First-principles data

compound & system & method & remark & electronic energy change on forming the reactant complex from the isolated reactants [kJ mol⁻¹] & electronic activation energy ΔE‡ for breaking the W–O bond, referenced to infinitely separated reactants [kJ mol⁻¹] & electronic energy of the post-reaction complex with respect to the separated reactants [kJ mol⁻¹] \\
\hline
hydrolysis of the W–O bond in the WO$_3$ cluster model WO$_2$(OH)-OWO$_2$OH by H2O in aqueous solution & 3 further explicit waters, in pure water, hydrolysis & ωB97M-V/SMD//B3LYP-D4 & this method missed its lab check; includes the metal's uptake of water; the metal may hold too few waters; forms with a further bridge, which can be much lower, were left out & -113.9 & -78.6 & -79.4 \\